| Formula | Symmetry | Case | Functional | Smallest ħω of the three localized Cl modes in a rigid host lattice [meV] | ħω_2 of Cl in the frozen host (ω_1 ≤ ω_2 ≤ ω_3) [meV] | Highest vibrational mode energy ħω of Cl (host atoms fixed) [meV] |
|---|---|---|---|---|---|---|
| Fe | Im-3m, #229 | Cl_i, ferromagnetic, most stable site, Cl next to 6 Fe | RPBE | 36 | 36 | 62 |